Calculated properties

Calculations on Ba3ZnN [C2/m] with r2SCAN+rVV10 yield a volume of 34.4 Å³ per atom.
With PBE, we obtain for Sr<sub>2</sub>RhH<sub>5</sub> [P4/nmm] a volume of 14.0 Å³ per atom.
With DD-r2SCANH with spin-orbit coupling, we obtain for caesium tetrafluoroberyllate [Pnma] a calculated bandgap energy of 12.38 eV.
Calculations on MnFeCo [Pnma] with r2SCAN yield a volume of 12.4 Å³ per atom.
With r2SCAN+rVV10, we obtain for Cu<sub>2</sub>ZnCl<sub>4</sub> [I-4] a formation energy from the elements of -0.94 eV per atom.
Calculations on dilithium cyanamide [I4/mmm] with HSE06 yield a magnetic moment of 0.00 μ_B/atom.
With r2SCAN, we obtain for RbU2O6 [P4/nmm] (element: O) a principal component of the electric field gradient at the oxygen nucleus of 2.96 10²¹ V/m², an oxygen quadrupole asymmetry parameter of 0.00, a ¹⁷O quadrupolar coupling constant of 1.83 MHz and a ¹⁷O ν<sub>NQR</sub> (highest-frequency line) of 0.55 MHz.
With r2SCAN+rVV10, we obtain for Cs<sub>2</sub>TcI<sub>6</sub> [Fm-3m] a crystal density of 5.06 g/cc, an energy above the convex hull of competing phases of -81 meV atom⁻¹ and an E<sub>coh</sub> per atom of 2.88 eV per atom.
With the learned potential PET-MAD, at its own relaxed structure and not DFT's, we obtain for YIr<sub>2</sub>C [R-3m] a mean atomic volume of the MLFF-optimized structure of 18.77 Å³ per atom, a formation energy ΔE<sub>f</sub> with structures relaxed and evaluated by a machine-learned interatomic potential of 0.371 eV per atom and a ML-potential decomposition energy (negative if stable, all structures relaxed with the same potential) of 1034 meV atom⁻¹.
With r2SCAN, we obtain for NdThGeP [I41md] a crystal density of 7.41 g/cc, an energy above the convex hull of competing phases of 10 meV atom⁻¹ and a total DOS at the Fermi energy of 0.19 per eV per atom.
With HSE06, we obtain for CsCuWS4 [I-4] a calculated minimum direct band gap of 2.96 eV.
In the lab, FeCo (ordered CsCl type, Pm-3m) shows an ordered moment of 3.05 μB (for Fe, approximate). In the lab, FeCo (phase not stated) shows a saturation magnetisation of 2.4 T (298 K). With r2SCAN, we obtain for FeCo [P4/nmm] a largest site-resolved magnetic moment of 3.06 μ_B, a magnetisation μ<sub>0M</sub> of 2.41 T, a magnitude of the spin polarization at the Fermi level of 22 % and an energy gain of the FM state over the most stable alternative spin configuration of 53 meV per magnetic atom.
Calculations on Li<sub>4</sub>CaEuPb<sub>2</sub> [P4/mmm] with r2SCAN yield a calculated bandgap energy of 0.00 eV.
Calculations on AgCl<sub>3</sub> [P-6m2] with PBE yield a magnetic moment of 0.00 μ_B/atom.
When NiO(OH) (phase not stated) is measured, the formation enthalpy is -391.2 kJ/mol (298 K). Calculations on nickel(III) oxide hydroxide [Cm] with r2SCAN+U yield a formation energy from the elements of -1.00 eV per atom.
With r2SCAN+rVV10, we obtain for LaInTe<sub>2</sub> [R-3m] a magnetic moment of 0.00 μ_B/atom.
With PBEsol, we obtain for MgAu<sub>2</sub>RhO<sub>4</sub> [P2/m] a formation energy from the elements of -1.06 eV per atom.
With PBE, we obtain for K<sub>2</sub>NiP<sub>2</sub> [Cmcm] a crystal density of 2.63 g/cc and an E<sub>coh</sub> per atom of 3.18 eV per atom.
With r2SCAN+rVV10, we obtain for TlAuS2 [P3121] a formation energy from the elements of -0.12 eV per atom.
With G0W0 from r2SCAN, we obtain for LuAgSe<sub>2</sub> [P-3m1] (start: r²SCAN) a minimum direct G0W0 band gap (r2SCAN starting point) of 2.64 eV and an E<sub>g</sub>,dir − E<sub>g</sub> (G0W0 on r2SCAN) of 0.44 eV.
With r2SCAN, we obtain for Ti<sub>2</sub>Ni<sub>5</sub>Pt [C2/m] a volume of 12.1 Å³ per atom.
With r2SCAN+rVV10, we obtain for AgAuBr<sub>4</sub> [Ibam] (nonmagnetic calculation) a formation energy from the elements of -0.24 eV per atom.
Calculations on Sr<sub>24</sub>P<sub>13</sub>N<sub>35</sub> [Cm] with HSE06 yield a formation energy from the elements of -1.02 eV per atom.
Calculations on ScCo<sub>5</sub> [F-43m] with r2SCAN yield a magnetic moment of 1.31 μ_B/atom.
With r2SCAN, we obtain for CoFe<sub>2</sub>VO<sub>6</sub> [R3] a volume of 9.9 Å³ per atom.
With r2SCAN, we obtain for SrYbAg<sub>2</sub>Sb<sub>2</sub> [P3m1] (nonmagnetic calculation) a bulk modulus B<sub>0</sub> of 49 GPa.
With r2SCAN+rVV10, we obtain for HgHfCl<sub>6</sub> [R-3] a crystal density of 4.95 g/cc, an energy above the convex hull of competing phases of 25 meV atom⁻¹ and an E<sub>coh</sub> per atom of 3.56 eV per atom.
Calculations on Ba<sub>2</sub>GaO<sub>3</sub>Cl [P4/nmm] with r2SCAN+rVV10 yield a magnetic moment of 0.00 μ_B/atom.
With HSE06, we obtain for Bi<sub>2</sub>HgSe<sub>4</sub> [Cmc2<sub>1</sub>] a calculated bandgap energy of 1.38 eV.
With r2SCAN, we obtain for Be<sub>7</sub>BP<sub>3</sub> [I2<sub>1</sub>3] a crystal density of 2.22 g/cc and an E<sub>coh</sub> per atom of 4.07 eV per atom.
When KPb2Cl5 (monoclinic, P21/c) is measured, the density is 4.63 g/cm³. With r2SCAN+rVV10, we obtain for KPb2Cl5 [Cmmm] a crystal density of 4.06 g/cc, an energy above the convex hull of competing phases of 120 meV atom⁻¹ and an E<sub>coh</sub> per atom of 3.26 eV per atom.
With HSE06, we obtain for CuAuI<sub>4</sub> [P4<sub>2</sub>/mcm] a magnetic moment of 0.00 μ_B/atom.